First-principles data

GGA-PBEsol gives orthorhombic sodium lithium aluminum selenide (NaLiAl2Se4) [C2221] (remark: without LO-TO splitting) a top optical phonon of 403 cm⁻¹.
MACE-MPA-0 (machine-learned potential) predicts that cubic Fe-Co-Ni compound FeCoNi2 [Fm-3m] (remark: without LO-TO splitting) has a top optical phonon of 223 cm⁻¹.